- rhombohedral In4BNP4 (R3m), at the lattice parameters of Ga4BNP4: HSE06 (remark: doubtful) calculated bandgap energy 0.22 eV
- rhombohedral Ir4Ni (R-3m): AM05 calculated bandgap energy 0.00 eV
- orthorhombic Sr2AgMg (Amm2): HSE06 (remark: doubtful: it relaxed to a cell whose proportions differ from the given one's by over 8%) calculated bandgap energy 0.00 eV
- orthorhombic CsAuZnTe2 (Cmme): r²SCANh calculated bandgap energy 2.23 eV
- orthorhombic ordered Ga0.75Al0.25P0.5As0.5 (Pmm2), under an applied pressure of 0.5 GPa: WC calculated bandgap energy 1.13 eV
- tetragonal NaLi2AgI4 (I-42m), -4.5% axial strain along [110] at fixed cross-section: r²SCAN+D4 calculated bandgap energy 3.68 eV
- orthorhombic ordered Mg0.75Zn0.25O (Pmm2), +3% biaxial (001) strain at constant perpendicular cell length: PBEsol calculated bandgap energy 1.65 eV
- rhombohedral YNiGa2 (R-3m), at the lattice parameters of YNiSi2: r²SCAN calculated bandgap energy 0.00 eV
- orthorhombic SrMgZn2H4F4 (Cmmm): HSE06 calculated bandgap energy 4.77 eV
- hexagonal dimanganese nitride (Mn2N) (P6_3/mmc), under an applied pressure of 4 GPa: WC calculated bandgap energy 0.00 eV
- cubic AgMgRhH6 (F-43m), at the lattice parameters of NaMgRhH6: mBEEF calculated bandgap energy 2.68 eV
- Ag2Ga2SSe3 (C2), +1.6% biaxial strain in the (001) plane, other dimensions held: HSE06 calculated bandgap energy 1.50 eV
- tetragonal Ti4MoCu3 (P4/mmm), at the lattice parameters of Ti4MoRu3: HSE06 calculated bandgap energy 0.00 eV
- perovskite calcium titanate (Pnma): HSE06 calculated bandgap energy 3.95 eV; vs expt.: band gap 3.5 eV (powder)
- cubic TaAgCu4 (F-43m): HISS calculated bandgap energy 0.00 eV
- HfCuZn4 (P6/mmm), on the lattice of HfPdZn4: PBEsol calculated bandgap energy 0.00 eV